Q: What does r2SCAN give for Cl replacing N in orthorhombic Nb2CN (Imm2) (sublattice concentration 1/8)?
A: The density of states within about 0.4 eV of the Fermi level is 0.425 states/eV per atom.

Task: estimate the r2SCAN result for triclinic MgLa6In (P1).
Answer: volume 34 Å³/atom

When SiC (phase not stated) is measured, the mean surface energy is 2.8 J/m² (ceramic).
Q: What does LDA give for the (100) facet of monoclinic silicon carbide (C2/m) (film thickness 10.0 Å) (remark: doubtful: it includes the strain energy of another functional's geometry)?
A: The surface energy is 1.5 J/m2.

Task: estimate the r2SCAN+D3(BJ) result for the (0001) facet of hexagonal close-packed lutetium (film thickness 8.0 Å) (remark: doubtful: it includes the strain energy of another functional's geometry).
Answer: surface energy 1.4 J/m2

Q: What does LAK give for trigonal Au2Cu2In3Sn (P3m1)?
A: The density of states within about 0.4 eV of the Fermi level is 0.362 states/eV per atom.

Task: estimate the PBEsol result for the (010) facet of monoclinic Ba2LaTaO6 (C2/m) (film thickness 6.0 Å).
Answer: surface energy 1.0 J/m2

Q: What does PBEsol give for tetragonal ordered HfSn0.5Si0.5O4 (I-4m2) (remark: doubtful: it includes the strain energy of another functional's geometry)?
A: The formation energy is -2.8 eV/atom.

Q: What does vdW-DF-cx give for a 2D slab of trigonal ordered InSe0.5S0.5 (P-3m1) (number of layers: 3) (remark: doubtful)?
A: The electron affinity is 5.0 eV.

Q: What does r2SCAN give for Ir replacing Ru in tetragonal RuNiAgAl2 (I4mm) (sublattice concentration 1/5)?
A: The density of states within about 0.4 eV of the Fermi level is 0.395 states/eV per atom.

Q: What does LDA give for the (11-20) facet of trigonal CSi3 (P3m1) (film thickness 6.8 Å) (remark: doubtful: it includes the strain energy of another functional's geometry)?
A: The surface energy is 0.9 J/m2.

Task: estimate the PBEsol result for the (110) surface of Pb2SeTe (P4mm) (6.3 Å film).
Answer: ionization energy 4.5 eV

Q: What does PBEsol give for a (111)-oriented film of ruthenium (about 11 Å thick, with cobalt in place of the outermost ruthenium)?
A: The computed band gap is 0.0 eV.